Formula	Space group	Case	Theory	Result
zinc monoxide	No. 186	interstitial Na at the threading screw (c-type) dislocation, b = [0001], line direction [0001], lowest-energy core found, one defect every 10.4 Å along the line	r²SCAN	shortest bond length of Na at the dislocation core in the +1 charge state 2.19 Å; Löwdin atomic charge of Na at the dislocation core (defect charge state +1) 0.68 e; distance from the dislocation core center to the most stable site, q = +1 1.1 Å; excess Voronoi volume of its most stable site in the clean dislocation core, for charge state +1 4.8 %
carborundum	No. 186	interstitial Na at the threading edge (a-type) dislocation, 4H polytype, b = 1/3⟨11-20⟩, line direction [0001], slip plane (1-100), lowest-energy core found, defect spacing 10.1 Å along the line	r²SCAN	nearest-neighbour distance of Na in the bulk, charge state +1 2.09 Å; Löwdin atomic charge on Na in the bulk (q = +1) 0.82 e